DFT results

compound	symmetry	system	theory	remark	result
SnCdPb2Te4	Cccm	uniaxially strained by -0.8% along [100]	mBEEF	-	DOS near EF (about ±0.4 eV) 0.090 states/eV per atom
Hf7TaN4	P3m1	under biaxial strain of -1.6% in the (0001) plane	mBEEF	-	DOS near EF (about ±0.4 eV) 0.536 states/eV per atom
Ga2InSb3As6	P3m1	using the InGa2Al3As6 cell parameters	hybrid DFT (HSE06)	-	DOS near EF (about ±0.4 eV) 0.323 states/eV per atom
AlGa2N2P	P6_3mc	uniaxially strained by -4.5% along [1-100]	rev-vdW-DF2	-	DOS near EF (about ±0.4 eV) 0.072 states/eV per atom; energy relative to the unstrained structure 14.77 meV per atom; uniaxial tensile stress (negative in compression) -7.841 GPa
Ba3ScCa2O9	P-3m1	-	DFT-PBEsol	-	DOS near EF (about ±0.4 eV) 1.258 states/eV per atom
Al3InNb12	Pmmm	uniaxially strained by +0.75% along [010]	DFT-PBEsol	doubtful: the average over energy may be far from the value at the Fermi level itself, and can even change the other way	DOS near EF (about ±0.4 eV) 1.192 states/eV per atom
AuCuRu4Sc6	I4/mmm	+1.5% shear deformation between [100] and [001]	DFT-PBEsol	-	DOS near EF (about ±0.4 eV) 0.492 states/eV per atom; energy relative to the unstrained structure 0.655 meV per atom; shearing stress 0.835 GPa
CrCoNi6	I4/mmm	-	DFT-PBEsol	-	DOS near EF (about ±0.4 eV) 1.420 states/eV per atom; spin polarization P close to the Fermi level -41.72 %; largest on-site spin moment 2.043 μ_B
FeWTa2	P4/mmm	spin polarization neglected	DFT (LDA)	-	DOS near EF (about ±0.4 eV) 0.800 states/eV per atom; total energy with respect to the ferromagnetically initialised solution 8.43 meV per Fe atom
SnTi2ZrS8	P2	-	rev-vdW-DF2	-	DOS near EF (about ±0.4 eV) 0.169 states/eV per atom
Cr3Ta4C7	R3	parallel spin alignment	DFT (LDA)	-	DOS near EF (about ±0.4 eV) 0.449 states/eV per atom; largest on-site spin moment 0.001 μ_B
Bi4GaSe7	P-3m1	-	r2SCAN+SOC	-	DOS near EF (about ±0.4 eV) 0.259 states/eV per atom
InAlGa6SrBa	Imm2	under biaxial strain of +2% in the (010) plane	DFT-PBEsol	doubtful	DOS near EF (about ±0.4 eV) 0.295 states/eV per atom; energy relative to the unstrained structure 4.554 meV per atom
Pt3NiZr4Ge4	Pm	-	SCAN	doubtful: the average over energy may be far from the value at the Fermi level itself, and can even change the other way	DOS near EF (about ±0.4 eV) 0.289 states/eV per atom
Al4Ni2CoFeIr4Zr4	I-42m	-	BEEF-vdW	-	DOS near EF (about ±0.4 eV) 0.496 states/eV per atom; spin polarization P close to the Fermi level 24.04 %; largest on-site spin moment 1.085 μ_B
FePdSrSb2	F222	-	DFT (r2SCAN)	-	DOS near EF (about ±0.4 eV) 0.447 states/eV per atom; largest on-site spin moment 2.753 μ_B